According to LDA (VWN), a two-dimensional structure of Bi3SbTe6 (space group #6) (thickness 1 layer) has a calculated band-gap energy of 0.8 eV.
According to r2SCAN, copper substituting for silver (CuAg) (9-fold site) in MgYAg (space group #157) (1 out of 9) has a DOS within ~0.4 eV of E_F of 0.797 states/eV per atom.
According to r²SCAN+D3(BJ)-ATM, C substituting for N (site 2 of 7) in In5GaAlN7 (space group Cm) (1 in 21) (remark: doubtful: it includes the strain energy of another functional's geometry) has a substitution energy E_sub of 3.2 eV.
According to PBE, the (110) surface of CsCl-type NiAl (6.1 Å thick film) has a DOS within ~0.2 eV of E_F of 0.535 states/eV per atom.
According to PBEsol, Si substituting for Ga (next to 1 As, 3 In and 3 Li) in Li2InGa2As (space group P3m1) (1 in 12) has a cell parameter a of 4.398 Å, a lattice parameter c of 6.819 Å, an avg. dopant–NN distance (7 neighbors) of 2.679 Å and a change in cell volume per atom of -0.413 %.
At the LDA level, bismuth substituting for molybdenum (BiMo) (site 1 of 3) in NbMo3S8 (space group #25) (1 out of 6) shows a DOS within ~0.4 eV of E_F of 0.381 states/eV per atom.
At the PBE+D3(BJ) level, a neutral antimony-on-tellurium antisite defect (SbTe) (site 1 of 4) in a sheet of BiSb3Se2Te4 (cell size N_atoms = 20) (remark: doubtful) shows a work function Φ of 5.1 eV.
According to LDA, a (010) thin film of GaAl2N3 (approximately 14 Å thick, {110} in cubic notation) has an ionisation energy of 5.7 eV.
At the r2SCAN level, Li2MgMn3O8 (space group R-3m) shows a calculated maximum gap around the Fermi energy of 2.000 eV and a calculated ε(lowest unoccupied) − ε(highest occupied) of 2.000 eV.
At the LDA level, the (11-20) surface of Al2CS (space group #160) (5.2 Å thick film) shows a work function Φ of 4.4 eV.
At the PBEsol+D3(BJ) level, a sheet of InGaSeTe (space group P3m1) (3 layers) (remark: doubtful) shows an ionisation energy of 5.1 eV.
At the HSE06@PBE level, N substituting for O (site 2 of 3) in Cd3TeO6 (space group P21/c) (8.33% N) (remark: doubtful) shows a calculated maximum gap around the Fermi energy of 1.666 eV.
At the PBEsol level, a neutral Nb vacancy in NbP (space group I41md) (under +1% of biaxial strain in the (001) plane, 36-atom cell, P-rich) (remark: doubtful) shows a ΔE_f of 2.6 eV.
At the rev-vdW-DF2 level, a two-dimensional structure of BAs (space group #156) (thickness 1 layer) shows an EA of 4.3 eV.
At the LDA+U level, the (100) surface of FeTeS (space group #31) (3.6 Å thick film) (remark: doubtful) shows a calculated band-gap energy of 0.5 eV.
According to PBEsol, InAl2As3 (space group I-4m2) (remark: doubtful) has a mean electronic dielectric constant ε_∞ of 11.10 and a static refractive index n(0) averaged over directions of 3.332.
At the SevenNet-0 (machine-learned potential) level, GaB3P4 (space group #215) shows a v_L (polycrystal) of 6.865 km/s, a transverse wave speed c_T in a polycrystalline solid of 3.474 km/s and a Debye temperature (elastic) of 486.6 K.
At the PBE level, Al2InGa3As2N4 (space group #1) (remark: doubtful) shows a directional harmonic mean hole mass ⟨1/m_h*⟩⁻¹ of 0.289 mₑ.
At the PBE level, the (110) surface of L10 NiCu (space group P4/mmm) (10.5 Å film) (remark: doubtful) shows a DOS within ~0.2 eV of E_F of 1.339 states/eV per atom.
According to rSCAN, nitrogen substituting for sulfur (NS) in SnPtSSe3 (space group #156) (1 out of 4) (remark: doubtful: it includes the strain energy of another functional's geometry) has a substitution energy E_sub of 2.6 eV.
Experiment gives NbN (phase not stated) a formation enthalpy of -56.2 kcal/mol (298 K). At the PBE level, WC-type NbN (space group #187) shows a formation energy from the elements of -1.2 eV atom⁻¹.
At the PBE level, AlRu (space group #166) shows a DOS within ~0.4 eV of E_F of 0.724 states/eV per atom.
According to non-SCC DFTB+LJ (tight binding), a two-dimensional structure of rhombohedral MoS2 (thickness 1 layer) has an electron effective mass of 0.61 mₑ.
At the PBE level, a neutral N interstitial in CdGeNAs (space group P3m1) (36-atom cell) shows a largest displacement magnitude among host-lattice atoms of 0.866 Å.